DFT results

filled skutterudite Co$_{4}$SnSb$_{12}$, DFT-r2SCAN optimised crystal structure / HSE06 + Boltzmann transport with a constant relaxation time (remark: the same calculation in r2SCAN missed its lab check on Hall coefficients for a constant mean free path) / ordinary weak-field Hall coefficient at 295 K (negative if electron-like): -3.30 ×10⁻¹⁰ m³/C